Mg₄ZnHgAs₄ [P3m1], periodic 2/2 multilayer; r²SCAN; computed VBM–CBM gap: 0.32 eV
BaSrOTe [P4/nmm], periodic 1/1 multilayer; r²SCAN; computed VBM–CBM gap: 2.03 eV
IrRhGe₂ [P2₁/c], periodic 2/2 multilayer; r²SCAN; computed VBM–CBM gap: 0.00 eV
CaMg₂S₃ [P-3m1]; DD-RSH-CAM; computed VBM–CBM gap: 4.39 eV
Hf₂SiGeO₈ [I-4m2], periodic 1/1 multilayer; PBEsol; computed VBM–CBM gap: 4.82 eV
GdZr₂Pd₂ [I4/mmm]; r²SCAN; computed VBM–CBM gap: 0.00 eV
ZrTiMn2Co2 [Imm2], 1 + 1 superlattice; LDA (VWN); computed VBM–CBM gap: 0.00 eV
MnSeS [P3m1], 3 + 3 superlattice; HSE06; computed VBM–CBM gap: 0.00 eV
magnesium titanium trioxide (MgTiO₃) [Cmcm]; HSE06; computed VBM–CBM gap: 3.57 eV; vs experiment: MgTiO3 (R-3): band gap 3.7 eV (298 K)
Hf₂GaC [R3m]; MS-B86bl; computed VBM–CBM gap: 0.00 eV
Ca4CdSnPb [R3m], 1 + 1 superlattice; WC; computed VBM–CBM gap: 0.00 eV
CsKRbAu3As2 [R3m], 1 + 1 superlattice; HSE06; computed VBM–CBM gap: 1.79 eV